Simulation summary

optB86b-vdW on r²SCAN geometries predicts that vacancy-mediated Ni diffusion in cubic tungsten (space group #229) (on W's site, paired with a vacancy of W) (remark: the same calculation in r2SCAN missed its lab check on differences between solutes) has a Q with thermal equilibrium vacancies of 4.65 eV and an Ea for diffusion at constant cv of 1.37 eV.

r²SCAN+rVV10 predicts that a shorted capacitor of wurtzite AlN (0001) between VN(001) electrodes (8 cation planes thick, rock-salt VN strained to fit the film, abrupt single-domain model) (remark: not checked against measurements; the electrode is strained by up to 7.3%; an electrode reconstructed; sensitive to spin) has an internal electric field along the film normal (positive along the polarization) of 0.7 MV/cm.

harmonic transition-state theory on RPBE//rev-vdW-DF2 gives TiF4* + AlI2* -> AlFI2* + TiF3* on γ-TiAl(110) with Al termination a log10 of the forward rate constant in s⁻¹ at 200 °C, per site at unit coverages of 6.1, a log10 of the forward rate constant in s⁻¹ at 300 °C, per site at unit coverages of 7.3 and a log10 of the forward rate constant in s⁻¹ at 400 °C, per site at unit coverages of 8.2.

harmonic transition-state theory on RPBE//rev-vdW-DF2 gives the reaction Ti(cyclo[CCHCHCHCH])Cl3* → TiCl3* + cyclo[CCHCHCHCH]* on Si-terminated C54-TiSi2(111) a base-10 logarithm of the forward reaction rate constant in s⁻¹ at 200 °C of -3.6, a base-10 logarithm of the forward reaction rate constant in s⁻¹ at 300 °C of -0.7 and a base-10 logarithm of the forward reaction rate constant in s⁻¹ at 400 °C of 1.3.

ωB97M-V//ωB97X-D3(BJ) predicts that the gas-phase ion-pair formation e⁻ + Ti(MeCp)Br3 → Ti(MeCp)Br2⁺ + Br⁻ + e⁻ (remark: not checked against measurements) has a thermochemical threshold at 0 K of 7.16 eV.

DD-PBE0 on HSE06 geometries gives a vacancy of Ga next to a vacancy of P in zinc-blende GaP (space group F-43m) (charge +1, spin 1/2, about Cs symmetry, nucleus: P with 4 Ga at 2.36 to 2.38 Å, 3.86 Å from the atom with the most spin, mean of 2 alike) an integrated spin magnetization in the atom's Voronoi volume of 0.044 electrons.

r²SCAN with spin–orbit coupling gives cubic antimony (space group #221) (r2SCAN structure) (remark: without dispersion, so weakly bound layers or chains may lie too far apart; the lattice has imaginary phonons at 295 K in one or more functionals) an areal ballistic conductance for transport normal to the (001) plane of 0.850 ×10¹⁵ S/m², an areal ballistic conductance for transport normal to the (110) plane of 1.01 ×10¹⁵ S/m² and an areal ballistic conductance for transport normal to the (111) plane of 1.12 ×10¹⁵ S/m².

HSE06 + Boltzmann transport with a constant mean free path predicts that orthorhombic Y3Pt2Ga9 (space group #71) (r2SCAN structure, axes a < b < c) (remark: the same calculation in r2SCAN missed its lab check; so anisotropic that a polycrystal's value can lie far from the mean) has a nH(295 K) from the magnitude of the mean Hall coefficient of 3.21 ×10²² cm⁻³ and a μH(295 K) per nm of mean free path of 0.951 cm² V⁻¹ s⁻¹.

ωB97M(2)//PBE0-D3(BJ) predicts that the gas-phase reaction CH3CH(CH3)OH → CH3CHOH + CH3 (remark: not checked against measurements) has a reaction enthalpy ΔrH at T = 298 K of 367.1 kJ mol⁻¹.

DFT-PBEsol predicts that randomly placed interstitial N atoms in Mo (space group Im-3m) (6.0 per 100 lattice sites) has a volumetric mass density of 10.3 g/cm3 and a volumetric strain with respect to the ideal crystal with an equal number of sites (error bar of at least 0.5 percentage points) of 2.9 %.

r²SCAN+rVV10 gives adsorbed H atom on the bare (0001) surface of ruthenium (coverage 0.99 per nm²) a shortest H-Ru bond length between adsorbate and surface of 1.89 Å.

harmonic transition-state theory on optB88-vdW//rev-vdW-DF2 gives the reaction SiI3N(C(CH3)(NCH(CH3)2))(CH(CH3)2)* → SiI2N(C(CH3)(NCH(CH3)2))(CH(CH3)2)* + I* on Ni-terminated δ-Ni2Si(100) (axes b < a < c) (remark: the same calculation in rev-vdW-DF2 missed its lab check on barriers; further bonds break past the saddle) a log10 of the reverse rate constant in s⁻¹ at 300 °C, per site at unit coverages of -6.1 and a log10 of the reactive sticking coefficient at 300 °C of 0.0.

PBE0-D3(BJ) predicts that the gas-phase reaction Sn(OMe)2 → SnH(OMe) + HCHO (remark: not checked against measurements) has a reaction enthalpy ΔHr at T = 298 K of 179.7 kJ mol⁻¹ and an entropy of reaction at 298 K and 1 bar of 146 J/(mol K).

hybrid DFT (HSE06) gives the Rh(Ga) defect in zincblende gallium arsenide (space group #216) a shortest Rh–As separation, defect charge +1 of 2.39 Å, a Rh displacement from the ideal lattice site, charge state +1 of 0.01 Å, a shortest Rh–As separation, defect charge 0 of 2.35 Å, a Rh displacement from the ideal lattice site, charge state 0 of 0.26 Å, a shortest Rh–As separation, defect charge -1 of 2.37 Å and a Rh displacement from the ideal lattice site, charge state -1 of 0.16 Å.

r²SCAN+rVV10 gives substitutional defect In_Sn in an unsupported 1T-SnS2 sheet one monolayer thick (remark: a lower bound, as the guest's own compounds aren't counted; not checked against measurements) a zero-charge defect formation energy, tin-rich growth conditions, solid In as reference phase of 0.87 eV and a zero-charge defect formation energy, sulfur-rich growth conditions, solid In as reference phase of -0.51 eV.

LAK on r²SCAN geometries gives a Zn atom (bonded to 4 O; 2.67 Å from the defect) at interstitial H (charge -1; as a hydroxyl; nearest metals In at 2.6 Å, In at 2.6 Å, Zn at 2.7 Å, In at 2.7 Å and In at 2.9 Å) in amorphous indium-zinc oxide (1:1 In:Zn) (remark: such values missed their lab check; a learned potential made the glass; it may ionize in a larger cell; metals trap two of the electrons, and in HSE06 such forms are almost never as stable as charge +1) a ⁶⁷Zn NQCC (C_Q) of 24.0 MHz.

DFT-PBEsol gives the Co(Si) defect in hexagonal vanadium disilicide (space group #180) (remark: it's magnetic in only some functionals) a μ_Co of the defect atom (local, > 0 if aligned with the cell moment) of 0.00 μ_B.

r²SCAN + Boltzmann transport with a constant relaxation time gives orthorhombic IrPdB (space group #43) (r2SCAN structure, axes c < a < b) (remark: this method missed its lab check on Hall coefficients for a constant mean free path) an ordinary Hall effect (OHE) coefficient in a weak a-axis magnetic field at 295 K (negative for electrons) of -4.01 ×10⁻¹⁰ m³/C, a weak-field ordinary Hall coefficient at 295 K with the magnetic field along the b axis of -0.450 ×10⁻¹⁰ m³/C, an ordinary part of the weak-field Hall coefficient at 295 K for H//c (RH < 0 if electron-like) of 2.47 ×10⁻¹⁰ m³/C and an orientation-averaged normal Hall coefficient at 295 K (low field, negative for n-type conduction) of -0.664 ×10⁻¹⁰ m³/C.

HSE06 on r²SCAN geometries predicts that an O atom (bonded to 3 In; 3.65 Å from the defect) at interstitial H (charge +1; as a hydroxyl; nearest metals Ga at 2.4 Å, Ga at 2.5 Å, In at 2.5 Å, In at 2.6 Å and Ga at 3.1 Å) in amorphous In-Ga oxide (In:Ga = 1:1) (remark: such values missed their lab check; a learned potential made the glass) has a ¹⁷O quadrupole coupling constant (C_Q) of 5.03 MHz.

ωB97M-V/SMD//B3LYP-D4 gives the aqueous cleavage of the Si-Si bond of SiH2(OH)-SiH2PH2 (a cluster model of phosphorus-doped silicon) by OH⁻ (3 further explicit waters, etchant at 1 mol/L, associative path) (remark: this method missed its lab check) a G_rel of the reactant complex (RC) at 25 °C, with the infinitely separated reactants set to zero of -13.6 kJ mol⁻¹, a ΔG‡(TS1) relative to separated reactants (Si–O formation + 2 H transfers, 25 °C) of 38.7 kJ mol⁻¹, a free-energy difference at 25 °C (first intermediate, an adduct, minus separated reactants) of 13.9 kJ mol⁻¹, a G(INT2) − G(separated reactants) at 25 °C (bond broken, new group on the center) of -15.0 kJ mol⁻¹, a free energy of the third activated complex (H transfer) relative to the sum of the individual reactant free energies at 25 °C of -4.8 kJ mol⁻¹ and a ΔG of the product complex vs. separated reactants (25 °C) of -106.9 kJ mol⁻¹.

B3LYP-D4/C-PCM gives the second transition state in the aqueous cleavage of the Si-C bond of Si(OH)3-CH=CH2 (a cluster model of a low-k film, as made or after a plasma) by HF (3 further explicit waters, etchant at 1 mol/L, associative path; at this point: Si-C breaks and H transfer) a Si-C bond distance (bond to the leaving group) of 2.130 Å and an absolute value of the imaginary frequency of 1176 cm^-1.

r²SCAN+rVV10 predicts that AbA/BcB/CaC-stacked 3-layer WSe2 (sites lettered from the bottom, anions in capitals, in an applied vertical field D/ε0, positive upward, atoms held fixed, steps are vacuum above minus below, without the applied field's own drop) (remark: not checked against measurements) has an electrostatic potential step at D/ε0 = -2 V/nm of -3422.6 mV, an electrostatic potential step at D/ε0 = -1 V/nm of -1758.6 mV, an electrostatic potential step at D/ε0 = -0.4 V/nm of -760.5 mV, an electrostatic potential step at D/ε0 = 0 V/nm of -95.1 mV, an electrostatic potential step at D/ε0 = 0.4 V/nm of 570.3 mV and an electrostatic potential step at D/ε0 = 1 V/nm of 1568.3 mV.

r²SCAN+rVV10 gives Mg-Ti co-doped wurtzite GaN with 4.17% Mg and 4.17% Ti on the cation sites (stress-free, one quasi-random Ga44Mg2Ti2N48 cell, single domain) (remark: not checked against measurements) a piezoelectric stress constant e33 of 0.85 C/m², a piezoelectric stress constant e31 of -0.43 C/m², a piezoelectric stress constant e15 of -0.29 C/m² and an effective piezoelectric stress coefficient e31,f of a clamped film of -0.66 C/m².

RPBE on r²SCAN geometries gives an excess In atom in non-crystalline Ti37Al27C36 (relaxed from the largest voids, mean over sites) (remark: not checked against measurements; a learned potential made the glass) an E_sol (ref. bulk In) of 1.33 eV.

ωB97M-V//r²SCAN+rVV10 gives ZnEt2 adsorbed on fluorinated monoclinic HfO2(001), with 7.6 bridging F per nm² (coverage 0.95 per nm², intact) (remark: not checked against measurements; one of several forms of this termination; the surface is metastable, as it has a lower form) an adsorption energy, defined as E(adsorbate/surface) − E(surface) − E(free adsorbate) of -1.31 eV.

B2GP-PLYP-D3(BJ)//ωB97X-D3(BJ) predicts that the gas-phase dissociative electron attachment e⁻ + IrBr(CO)3 → Ir(CO)3⁻ + Br (remark: not checked against measurements) has a thermochemical threshold at 0 K of 0.76 eV.

PBE0-D3(BJ) predicts that gaseous TiCpH(OMe)2 has a r_min(Ti–C), centre to ligand of 2.350 Å, a longest Ti-C bond length, centre to ligand of 2.367 Å, a d_Ti-H (central atom-ligand bond) of 1.690 Å, a d_Ti-O (central atom-ligand bond) of 1.784 Å, an IAO atomic charge at the Ti center of 1.25 e and a Bader charge of the central Ti atom of 2.03 e.

LAK on r²SCAN geometries gives an H atom (neighbours Zn at 1.75 Å (which has 3 O), Zn at 1.87 Å (4 O), In at 2.24 Å (3 O); nearest O at 2.48 and 2.60 Å) at an O vacancy holding one H (charge 0; as H on metal; the missing O was bonded to 2 In and 2 Zn; nearest metals Zn at 1.9 Å, Zn at 2.1 Å, In at 2.1 Å, In at 2.3 Å and In at 3.7 Å) in amorphous In-Ga-Zn-O (In:Ga:Zn = 5:1:6) (remark: not checked against measurements; a learned potential made the glass; this form is never the stable one in HSE06) a ¹H isotropic hyperfine coupling constant of 297 MHz, a smallest-magnitude principal value of the ¹H hyperfine tensor of 293 MHz, a ¹H hyperfine coupling tensor principal component (intermediate in magnitude) of 296 MHz and a principal ¹H hyperfine coupling constant of greatest magnitude of 303 MHz.

BEEF-vdW on rev-vdW-DF2 geometries gives an ordered monolayer of the carboxylic acid C7H6O2 (R-COOH → RCOO* + H*, R = phenyl, H* on a surface anion) on bare (001)-oriented monoclinic WO3 surface (remark: this kind of calculation missed its lab check; at one density or more, protons moved, so the layer isn't quite the equation's product) a preferred areal density based on per-molecule energy (1.84 versus 3.69) of 3.69 molecules/nm².

CCSD(T)//ωB97X-D3(BJ) predicts that the gas-phase reaction HCl + Si(OH)(OSiH3)3 → H2O + SiCl(OSiH3)3 (second reactant: a molecular model of a lone silanol; surface modeled: silica) (remark: not checked against measurements) has an enthalpy change of the reaction at 298 K of 16.0 kJ mol⁻¹.

r²SCAN on HSE06 geometries predicts that the (Va(O)–Ge(Al)) defect complex in alpha-alumina (space group #167) (charge 0, spin 1/2, about C1 symmetry, nucleus: O with 3 Al at 1.84 to 1.97 Å and 1 Ge at 1.95 Å, 1.95 Å from the atom with the most spin) has an integrated spin magnetization in the atom's Voronoi volume of 0.044 electrons.

PBE0-D3(BJ)//ωB97X-D3(BJ) gives the ScBr + O⁺ + 2e⁻ channel in the electron ionization of gas-phase ScOBr (remark: not checked against measurements; a ground state's spin is unsure) a thermochemical threshold at 0 K of 20.75 eV.